Calculated properties

| Crystal | Symmetry | Case | Theory | Remark | Result |
|---|---|---|---|---|---|
| 4H-SiC with SiO2 films on its polar faces | - | Si atom (bonded to 1 F at 1.57 Å and 3 O at 1.60 to 1.62 Å; bonded to the added F; 3.7 Å into the amorphous SiO2 from the interface at the Si face (0001) of 4H-SiC) at an O dangling bond (backed by one Si) with F in place of the O (charge 0; 3.3 Å into the amorphous SiO2 from the interface at the Si face (0001) of 4H-SiC) in a stack | PBEsol ΔSCF on HSE06 geometries | atoms' shifts narrowly missed their lab check; one small model of the interface; the frozen core made Si's shifts 12% too large in test molecules; includes this model's interface dipole | Si 2p core-level shift relative to the mean binding energy inside defect-free 4H-SiC 2.65 eV; Si 2p initial-state shift with respect to the average binding energy in the interior of the 4H-SiC without the defect 0.97 eV; screening term in ΔE_B(Si 2p), with the mean line inside the defect-free 4H-SiC taken as zero 1.68 eV |
| atomistic model 2 of SiO2 on the (001) surface of silicon | - | Si atom (bonded to 3 O at 1.60 to 1.77 Å and 1 Si at 2.35 Å; 2.5 Å from the defect's centre; 0.6 Å into the amorphous SiO2 from the interface) at a Si dangling bond (backed by three O) (charge +1; 1.5 Å into the amorphous SiO2 from the interface) in a stack | PBEsol ΔSCF on HSE06 geometries | atoms' shifts narrowly missed their lab check; one small model of the interface; the frozen core made Si's shifts 12% too large in test molecules | Si 2p chemical shift relative to the same atom in the absence of the defect 1.14 eV; initial-state term of ΔE_B(Si 2p) relative to the same atom in the defect-free model 1.34 eV; Si 2p ΔBE, final-state part (with defect minus without, same atom) -0.20 eV |
| diamond cubic Si | Fd-3m | As on Si's site next to S on Si's site, charge +1, atom: Si with 1 S at 2.27 Å and 3 Si at 2.33 to 2.37 Å, 2.3 Å from the defect | PBEsol ΔSCF on r²SCAN geometries | such values missed their lab check; one k-point can split like atoms by about 0.3 eV; the frozen core may make Si's shifts 10 to 20% too large | binding-energy shift of the Si 2p photoemission peak from its position in the defect-free material 1.06 eV |
| HfO2/SiO2 bilayer on (001) silicon | - | Si atom (bonded to 4 O at 1.62 to 1.64 Å; 1.8 Å into the amorphous SiO2 from the Si/SiO2 interface at the channel's upper face) in a stack | HSE06 ΔSCF | atoms' shifts narrowly missed their lab check; one small model of the interface; the frozen core made Si's shifts 12% too large in test molecules; includes this model's interface dipole | Si 2p core-level shift with respect to the mean binding energy in the silicon interior 3.71 eV |
| sinoite (Si2N2O) | - | F_O–O_N pair, charge 0, atom: Si with 1 F at 1.64 Å, 2 N at 1.77 Å and 1 Si at 2.46 Å, 1.1 Å from the defect | r²SCAN ΔSCF | such values missed their lab check; the frozen core may make Si's shifts 10 to 20% too large | binding-energy shift of the Si 2p photoemission peak from its position in the defect-free material -0.17 eV; initial-state component of the silicon 2p XPS chemical shift, referenced to the defect-free host 0.25 eV; screening contribution to the Si 2p binding-energy shift with respect to the pristine crystal -0.42 eV |